According to TM, Sb substituting for Te (10-fold site) in La2STe2 (Cmc21) (1 in 12) has a net spin magnetic moment per cell of 1 μB and a largest local magnetic moment (spin contribution) of 0.229 μB. According to HISS, the GaAlAsSb (010) surface (Pmm2) (6.3 Å slab) has a CBM depth below vacuum of 4.70 eV. At the HSE03 level, Cd(Ti) in Ti3AlC (R-3m) (1 in every 21 substituted) shows a density of states within about 0.4 eV of the Fermi energy of 0.506 states/eV per atom. According to PET-OMat-S (machine-learned potential), the TaNbMoP3 (010) surface (Cm) (4.9 Å slab) has a surface energy γ of 2.05 J/m^2. According to r²SCAN+D3(BJ), Nb(Si) in low cristobalite (SiO2) (Nb doping level: 12.5%) has a net spin magnetic moment per cell of 1 μB and a largest local magnetic moment (spin contribution) of 0.429 μB. At the r2SCAN level, YCuAl (P-62m) shows an atomic volume of 19.0 A^3/atom. At the LDA level, neutral Se(Te) (next to 3 Cd and 1 Mg) in MgCd4Se2Te3 (Cm) (30-atom supercell, referenced to the pure elements) (remark: doubtful: it includes the strain energy of another functional's geometry) shows a defect formation enthalpy ΔHf of -0.39 eV. At the r²SCAN0 level, BaAu2O2 (Fddd) shows a computed maximum bandgap in the neighbourhood of the Fermi energy of 3.510 eV and a computed energy of the lowest unoccupied state relative to the highest occupied state of 3.510 eV. According to PBEsol, Ta4Nb2C5 (C2/m) has a compression modulus of 279 GPa. At the mBEEF level, Ca2NiCu (R3m) (remark: doubtful: it includes the strain energy of another functional's geometry) shows an enthalpy of formation of -0.12 eV/atom. According to r2SCAN, GaAlBP3 (P1) has an atomic volume of 17.2 A^3/atom. According to PBEsol+DMFT, Ba substituting for Cs in CsVS3 (P-1) (16.7% Ba) has a maximum long-time d-shell magnetic moment in the paramagnetic phase of 0.790 μB and a largest instantaneous d-shell moment m_inst of 1.899 μB. According to rVV10, S(Se) (site 3 of 7) in TiMo3Se7Te (P1) (1 in every 14 substituted) has a substitutional energy of -0.49 eV. At the PBEsol level, a (11-20)-oriented slab of NiSnBi (film thickness ~8 Å, plane indexed on the ordered lattice, In replacing the outermost Sn atoms) shows a density of states within about 0.2 eV of the Fermi energy of 0.685 states/eV per atom. According to HSE06, a (10-10)-oriented slab of CoPd (~9 Å thick ({211} of the parent cubic lattice), outermost Pd replaced by Pt) has a density of states within about 0.2 eV of the Fermi energy of 0.365 states/eV per atom, a near-EF spin polarization of -39.68 % and a largest local magnetic moment (spin contribution) of 2.270 μB. At the r²SCAN+SOC level, Sc substituting for Zr in Zr2Ir6B (P4/mmm) (1 in 8) (remark: doubtful: it includes the strain energy of another functional's geometry) shows a substitutional energy of 0.06 eV. At the r²SCAN+D3(BJ)-ATM level, P(N) (site 1 of 4) in GeSiN2O (Pc) (1 in every 16 substituted) shows a computed maximum bandgap in the neighbourhood of the Fermi energy of 2.675 eV and a computed energy of the lowest unoccupied state relative to the highest occupied state of 2.675 eV. According to HSE12s, the HfAs (010) surface (Cmcm) (9.7 Å slab) (remark: doubtful: it includes the strain energy of another functional's geometry) has a surface energy γ of 1.22 J/m^2. According to LDA, TiNiC (P-62m) has a density of states within about 0.4 eV of the Fermi energy of 0.523 states/eV per atom. At the PBEsol level, CaCo4In6 (I-42m) shows a density of states within about 0.4 eV of the Fermi energy of 0.965 states/eV per atom, a near-EF spin polarization of -38.58 % and a largest local magnetic moment (spin contribution) of 0.803 μB. According to SevenNet-0 (machine-learned potential), ZrV2Ru3 (P4/mmm) has a lowest zone-center optical phonon frequency (negative if imaginary) of 65.65 cm⁻¹. According to PBEsol, neutral Co(V) in MgVCo2 (P4/mmm) (32 atoms/cell) has a density of states within about 0.4 eV of the Fermi energy of 0.900 states/eV per atom, a near-EF spin polarization of -3.97 %, a net spin magnetic moment per cell of 7.995 μB and a largest local magnetic moment (spin contribution) of 1.265 μB. At the SG4 level, Sn(Ge) in Rb2CdGe (Cmcm) (1 in every 8 substituted) shows a computed energy of the lowest unoccupied state relative to the highest occupied state of 0.186 eV. According to r2SCAN, Mg3AuN (Pm-3m) has an a of 4.229 angstrom. According to r2SCAN, Si(Sb) in Ba2Mg4Sn3Sb (P-4m2) (1 in every 4 substituted) has an a of 4.943 angstrom, a lattice constant c of 11.92 angstrom, an average of the 4 shortest interatomic distances from the doping site of 2.771 angstrom and a ΔV_atom/V_atom of -1.194 %. At the r²SCAN+SOC level, the SrTl3 (111) surface (Pm-3m) (8.4 Å slab) shows a density of states within about 0.2 eV of the Fermi energy of 0.585 states/eV per atom. At the r²SCAN-L level, neutral Zr(Hf) in HfZrCr4 (F-43m) (24-atom supercell, referenced to the pure elements) shows a defect formation enthalpy ΔHf of 0.23 eV. At the LDA level, Mn(Ni) (next to 6 Te) in Ni2SbTe3 (P-3m1) (1 in every 12 substituted) (remark: doubtful: it includes the strain energy of another functional's geometry) shows a substitutional energy of 0.52 eV. According to r²SCAN+rVV10, a sheet of Mn3PtS8 (R-3m) (1 layer) has a cleavage energy of 0.31 J/m^2. According to PBEsol, Ag(Ru) in Ta6VRu (I4/mmm) (1 in every 4 substituted) has a density of states within about 0.4 eV of the Fermi energy of 0.945 states/eV per atom. At the mBEEF level, the BaPd2Ga (10-10) surface (P63/mmc) (3.8 Å slab) shows a density of states within about 0.2 eV of the Fermi energy of 0.557 states/eV per atom. At the SevenNet-l3i5 (machine-learned potential) level, N(O) (next to 2 Ti) in Sr3ScTi2O9 (P-3m1) (1 in every 18 substituted) shows a substitutional energy of 4.74 eV.